Within PBEsol, neutral Ni on the Cr site in CrNiP (P-62m) (27-atom cell) is found to have a mean outward shift of the defect site's first shell of neighbours of 0.001 Å and a largest shift of a host atom of 0.060 Å.